MgO5Pb2 in Cmcm, orthorhombic; DFT-r2SCAN; density-of-states mass of conduction electrons: 0.22 mₑ; NC (300 K): 2.6e+18 cm^-3; splitting between the lowest and second-lowest conduction bands: 1.84 eV; hole mass: 1.6 mₑ; mh* (DOS): 3.2 mₑ; effective density of states in the valence band at 300 K: 1.5e+20 cm^-3
K2ZrRe2N6 in C2/m; DFT-r2SCAN; density-of-states mass of conduction electrons: 1.0 mₑ; NC (300 K): 2.5e+19 cm^-3; splitting between the lowest and second-lowest conduction bands: 1.53 eV; hole mass: 1.8 mₑ; mh* (DOS): 2.4 mₑ; effective density of states in the valence band at 300 K: 9.3e+19 cm^-3
EuIn2Se2S2 in Cccm; r2SCAN+rVV10; density-of-states mass of conduction electrons: 0.56 mₑ; NC (300 K): 1e+19 cm^-3; ΔE to next CB (same spin): 0.00 eV; mh* (DOS): 33 mₑ; effective density of states in the valence band at 300 K: 4.7e+21 cm^-3; energy offset ΔE to the next same-spin valence band: 0.00 eV
La2O2Se in P-3m1, trigonal; DFT-r2SCAN; density-of-states mass of conduction electrons: 1.7 mₑ; NC (300 K): 5.6e+19 cm^-3; splitting between the lowest and second-lowest conduction bands: 1.26 eV; hole mass: 1.2 mₑ; mh* (DOS): 2.5 mₑ; effective density of states in the valence band at 300 K: 1e+20 cm^-3
H6NaO14S2V3 in R-3m, rhombohedral; r2SCAN+U; density-of-states mass of conduction electrons: 8.8 mₑ; NC (300 K): 6.5e+20 cm^-3; ΔE to next CB (same spin): 0.12 eV; energy of the opposite-spin conduction band minimum above the CBM: 1.34 eV; hole mass: 8.2 mₑ; mh* (DOS): 9.6 mₑ
BrGdHI in P63mc, hexagonal; r2SCAN+rVV10; density-of-states mass of conduction electrons: 45 mₑ; NC (300 K): 7.5e+21 cm^-3; ΔE to next CB (same spin): 0.00 eV; hole mass: 1.1 mₑ; mh* (DOS): 2.5 mₑ; effective density of states in the valence band at 300 K: 9.7e+19 cm^-3
SbB2O4F in P32; DFT-r2SCAN; density-of-states mass of conduction electrons: 6.9 mₑ; NC (300 K): 4.6e+20 cm^-3; splitting between the lowest and second-lowest conduction bands: 0.17 eV; hole mass: 2.3 mₑ; mh* (DOS): 4.3 mₑ; effective density of states in the valence band at 300 K: 2.3e+20 cm^-3
K2O6Rh2Sn in C2/m, monoclinic; DFT-r2SCAN; density-of-states mass of conduction electrons: 4.5 mₑ; NC (300 K): 2.4e+20 cm^-3; splitting between the lowest and second-lowest conduction bands: 0.47 eV; hole mass: 12 mₑ; mh* (DOS): 24 mₑ; effective density of states in the valence band at 300 K: 2.9e+21 cm^-3
BaP2TeS8 in R-3; DFT-r2SCAN; density-of-states mass of conduction electrons: 4.9 mₑ; NC (300 K): 2.7e+20 cm^-3; splitting between the lowest and second-lowest conduction bands: 0.00 eV; hole mass: 2.0 mₑ; mh* (DOS): 6.1 mₑ; effective density of states in the valence band at 300 K: 3.8e+20 cm^-3
Y2OSe2 in Pnma; DFT-r2SCAN; density-of-states mass of conduction electrons: 0.66 mₑ; NC (300 K): 1.3e+19 cm^-3; splitting between the lowest and second-lowest conduction bands: 0.00 eV; hole mass: 1.2 mₑ; mh* (DOS): 1.3 mₑ; effective density of states in the valence band at 300 K: 3.7e+19 cm^-3
Ac2Rb3S6Sc in C2/m, monoclinic; r2SCAN+rVV10; density-of-states mass of conduction electrons: 1.1 mₑ; NC (300 K): 2.9e+19 cm^-3; splitting between the lowest and second-lowest conduction bands: 0.31 eV; hole mass: 2.5 mₑ; mh* (DOS): 3.8 mₑ; effective density of states in the valence band at 300 K: 1.9e+20 cm^-3
C16H10Cl2N2O4 in P21/c, monoclinic; r2SCAN+rVV10; density-of-states mass of conduction electrons: 5.7 mₑ; NC (300 K): 3.4e+20 cm^-3; splitting between the lowest and second-lowest conduction bands: 0.00 eV; hole mass: 10 mₑ; mh* (DOS): 9.5 mₑ; effective density of states in the valence band at 300 K: 7.4e+20 cm^-3
Ba2Bi6O27SrTa6 in Immm, orthorhombic; DFT-r2SCAN; density-of-states mass of conduction electrons: 1.2 mₑ; NC (300 K): 3.2e+19 cm^-3; splitting between the lowest and second-lowest conduction bands: 0.02 eV; hole mass: 3.4 mₑ; mh* (DOS): 4.2 mₑ; effective density of states in the valence band at 300 K: 2.2e+20 cm^-3
AlF3 in Cmmm, orthorhombic; DFT-r2SCAN; density-of-states mass of conduction electrons: 0.59 mₑ; NC (300 K): 1.1e+19 cm^-3; splitting between the lowest and second-lowest conduction bands: 4.51 eV; hole mass: 3.9 mₑ; mh* (DOS): 5.5 mₑ; effective density of states in the valence band at 300 K: 3.2e+20 cm^-3
RbTl2Ni2F7 in I4/mmm; r2SCAN+U; density-of-states mass of conduction electrons: 2.9 mₑ; NC (300 K): 1.3e+20 cm^-3; ΔE to next CB (same spin): 0.00 eV; hole mass: 2.0 mₑ; mh* (DOS): 5.9 mₑ; effective density of states in the valence band at 300 K: 3.6e+20 cm^-3
Ag6S8TaV in P-4m2, tetragonal; r2SCAN+rVV10; density-of-states mass of conduction electrons: 8.9 mₑ; NC (300 K): 6.7e+20 cm^-3; splitting between the lowest and second-lowest conduction bands: 0.00 eV; hole mass: 0.82 mₑ; mh* (DOS): 2.0 mₑ; effective density of states in the valence band at 300 K: 7.2e+19 cm^-3
Ba2O7Sb2 in Imma, orthorhombic; DFT-r2SCAN; density-of-states mass of conduction electrons: 0.35 mₑ; NC (300 K): 5.1e+18 cm^-3; splitting between the lowest and second-lowest conduction bands: 2.68 eV; hole mass: 1.9 mₑ; mh* (DOS): 3.2 mₑ; effective density of states in the valence band at 300 K: 1.4e+20 cm^-3
InTe2Y in P3m1, trigonal; r2SCAN+rVV10; density-of-states mass of conduction electrons: 2.6 mₑ; NC (300 K): 1e+20 cm^-3; splitting between the lowest and second-lowest conduction bands: 0.30 eV; hole mass: 0.32 mₑ; mh* (DOS): 1.1 mₑ; effective density of states in the valence band at 300 K: 3e+19 cm^-3
C10H18FNO3 in P21, monoclinic; r2SCAN+rVV10; density-of-states mass of conduction electrons: 1.3 mₑ; NC (300 K): 3.7e+19 cm^-3; splitting between the lowest and second-lowest conduction bands: 0.38 eV; hole mass: 11 mₑ; mh* (DOS): 8.4 mₑ; effective density of states in the valence band at 300 K: 6.2e+20 cm^-3
C18H16CoN6O2S2 in P-1, triclinic; r2SCAN+rVV10; density-of-states mass of conduction electrons: 12 mₑ; NC (300 K): 1e+21 cm^-3; ΔE to next CB (same spin): 0.44 eV; energy of the opposite-spin conduction band minimum above the CBM: 0.51 eV; hole mass: 9.5 mₑ; in-plane mh*: 11 mₑ
C12H11N5O in P21, monoclinic; r2SCAN+rVV10; density-of-states mass of conduction electrons: 17 mₑ; NC (300 K): 1.7e+21 cm^-3; splitting between the lowest and second-lowest conduction bands: 0.00 eV; hole mass: 6.2 mₑ; mh* (DOS): 11 mₑ; effective density of states in the valence band at 300 K: 9.3e+20 cm^-3
F5Nb in Pnma, orthorhombic; r2SCAN+rVV10; density-of-states mass of conduction electrons: 9.5 mₑ; NC (300 K): 7.3e+20 cm^-3; splitting between the lowest and second-lowest conduction bands: 0.00 eV; hole mass: 11 mₑ; mh* (DOS): 15 mₑ; effective density of states in the valence band at 300 K: 1.4e+21 cm^-3
Ba3CrZr2O9 in C2/m; r2SCAN+U; density-of-states mass of conduction electrons: 2.6 mₑ; NC (300 K): 1e+20 cm^-3; ΔE to next CB (same spin): 1.43 eV; hole mass: 5.5 mₑ; mh* (DOS): 5.0 mₑ; effective density of states in the valence band at 300 K: 2.8e+20 cm^-3
Bi2MgPtO6 in P21/c; DFT-r2SCAN; density-of-states mass of conduction electrons: 1.7 mₑ; NC (300 K): 5.6e+19 cm^-3; splitting between the lowest and second-lowest conduction bands: 0.00 eV; hole mass: 1.6 mₑ; mh* (DOS): 2.3 mₑ; effective density of states in the valence band at 300 K: 8.7e+19 cm^-3